r²SCAN+rVV10 run on I41/amd TiO2(101) on P42/mnm IrO2(100) (remark: it rests on a soft mode; an idealized interface; this method failed its lab check) finished: inverse interface capacitance (electronic and ionic response) = -0.2 m²/F, added EOT (electronic + ionic response) = -0.1 angstrom